Calculated properties

HSE06 predicts that carbon at an interstitial site adjacent to a substitutional aluminum impurity in diamond cubic Si [Fd-3m] (charge 0, spin 1/2, about C2v symmetry, nucleus: Si with 3 Si at 2.33 to 2.34 Å and 1 Al at 2.35 Å, 3.51 Å from the atom with the most spin, mean of 2 alike) (remark: the isotropic part lacks core polarization) has an isotropic ²⁹Si hyperfine coupling a of -37.5 MHz and an axial ²⁹Si hyperfine coupling b (A∥ = a + 2b) of -5.07 MHz.

PBEsol on HSE06 geometries gives a carbon vacancy adjacent to a carbon vacancy in 3C-SiC (3C polytype, charge +1, spin 1/2, about Cs symmetry, nucleus: Si with 3 C at 1.87 to 1.91 Å and 1 Si at 2.63 Å, with the most spin, mean of 2 alike) (remark: the isotropic part lacks core polarization) an isotropic ²⁹Si hyperfine coupling a of -163 MHz and an axial ²⁹Si hyperfine coupling b (A∥ = a + 2b) of -21.8 MHz.